rev-vdW-DF2 gives the (110) face of HfTiMoCo in F-43m (thickness t = 8.8 Å) an E_vac − E_F of 4.5 eV.
MGGAC gives the (110) surface of Ti3NbFe2 in P4/mmm (4.1 Å film) an E_vac − E_F of 4.2 eV.
PBEsol predicts that the (11-20) surface of GeSi3C in R-3m (5.4 Å film) has an E_vac − E_F of 4.6 eV.
OFR2 gives a (110) film of W2PtPd3 (≈9-Å-thick layer with the outermost Pd substituted by Ag, indices in the ordered crystal's lattice basis) an E_vac − E_F of 4.9 eV.
PBEsol predicts that the (100) face of Fe5Pt5Pd2 in C2/m (thickness t = 12.1 Å) has an E_vac − E_F of 4.9 eV.
r2SCAN gives a (010) film of Ba3Cu2O5 (approximately 8 Å thick, indexed in the unit cell of the ordered structure) an E_vac − E_F of 3.2 eV.
LDA gives the (110) face of Mo5Pt4 in I4/mmm (thickness t = 17.7 Å) an E_vac − E_F of 4.5 eV.
HSE06 gives the (11-20) surface of MoN2 in P-6m2 (11.5 Å film) an E_vac − E_F of 3.5 eV.
r²SCAN+SOC gives the (101) face of MoSi2-type Au2Al (thickness t = 12.4 Å) an E_vac − E_F of 4.7 eV.
SCAN+rVV10 gives Cu_Pt in a sheet of PtPdTe3S (1-in-4 replacement) (remark: doubtful: the cell isn't fully relaxed) an E_vac − E_F of 4.7 eV.
PBEsol predicts that the (10-10) face of stage-1 LiC6 (thickness t = 7.5 Å) has an E_vac − E_F of 5.6 eV.
r²SCAN+SOC predicts that the (001) face of WPd12 in Im-3 (thickness t = 3.7 Å) has an E_vac − E_F of 4.7 eV.
PBEsol gives the (11-20) face of Zr2BTe in P63/mmc (thickness t = 5.4 Å) an E_vac − E_F of 3.8 eV.
HISS predicts that the (101) face of IrAuSn4 in P4/mmm (thickness t = 3.8 Å) has an E_vac − E_F of 4.4 eV.
HSE06 predicts that a (110) film of PdAuIn2 (~12 Å thick, outermost In replaced by Ag) has an E_vac − E_F of 4.7 eV.
r²SCAN+SOC gives the (010) face of WSi2C3 in Imm2 (thickness t = 4.8 Å) an E_vac − E_F of 5.4 eV.